DFT results

## tetragonal La1 Nb2 O8 Y1 in I-4, #82
DFT (r2SCAN) results
density: 5.66 g/cm³
energy above competing phases: 16 meV/atom
cohesive energy: 7.06 eV/atom